DFT results

We ran RPBE//rev-vdW-DF2 on an adlayer of acac on Ru(0001) (1.59 nm² cell, acac: acetylacetonate) (remark: not checked against measurements) and found that its mean formation energy per adsorbate at 0.6 per nm², referenced to CH₄(g), H₂O(g) and H₂(g) is 6.29 eV, its mean formation energy per adsorbate at 1.3 per nm², referenced to CH₄(g), H₂O(g) and H₂(g) is 6.41 eV, its mean formation energy per adsorbate at 1.9 per nm², referenced to CH₄(g), H₂O(g) and H₂(g) is 6.39 eV, its mean formation energy per adsorbate at 2.5 per nm², referenced to CH₄(g), H₂O(g) and H₂(g) is 6.63 eV, its mean formation energy per adsorbate at 3.1 per nm², referenced to CH₄(g), H₂O(g) and H₂(g) is 6.66 eV and its mean formation energy per adsorbate at 3.8 per nm², referenced to CH₄(g), H₂O(g) and H₂(g) is 7.15 eV.
We ran RPBE//rev-vdW-DF2 on NH₂(ads) on tetragonal MoSi₂(112), Si termination (A = 1.24 nm²) (remark: not checked against measurements; the surface itself rearranges) and found that its average formation energy per adsorbate at a coverage of 4.8 nm⁻², relative to gas-phase NH₃ and H₂ is -0.45 eV, its average formation energy per adsorbate at a coverage of 6.5 nm⁻², relative to gas-phase NH₃ and H₂ is -0.40 eV, its average formation energy per adsorbate at a coverage of 8.1 nm⁻², relative to gas-phase NH₃ and H₂ is -0.32 eV, its average formation energy per adsorbate at a coverage of 9.7 nm⁻², relative to gas-phase NH₃ and H₂ is -0.19 eV, its average formation energy per adsorbate at a coverage of 12.9 nm⁻², relative to gas-phase NH₃ and H₂ is 0.04 eV and its average formation energy per adsorbate at a coverage of 13.7 nm⁻², relative to gas-phase NH₃ and H₂ is 0.13 eV.
We ran RPBE//rev-vdW-DF2 on an adlayer of atomic Ti on Si-terminated C49-TiSi2(021) (axes a < c < b) (1.36 nm² cell) (remark: not checked against measurements; lies above a mixture of thinner and denser layers in rev-vdW-DF2; the program warned about an electronic state) and found that its E_f per adsorbate at 14.7 nm⁻² (average, referenced to bulk Ti) is -0.06 eV.
When an adlayer of Cp on Mo(110) (1.75 nm² cell) is calculated with optB88-vdW//rev-vdW-DF2 (remark: not checked against measurements), the average formation energy per adsorbate at a coverage of 4.0 nm⁻², relative to gas-phase CH₄ and H₂ is 4.23 eV.